First-principles data

Compound; Space group; Theory; Remark; Result
cubic LaRhTe; #216; DFT (PBEsol); without LO-TO splitting; highest zone-center phonon frequency 157 cm⁻¹
cubic CsLiSeO₄; #216; r2SCAN meta-GGA; -; "lowest optical phonon at the zone centre (negative if imaginary) -67.68 cm⁻¹; mean electronic relative permittivity 2.322; long-wavelength refractive index (mean over directions) 1.524; birefringence (extraordinary less ordinary index) 0.000"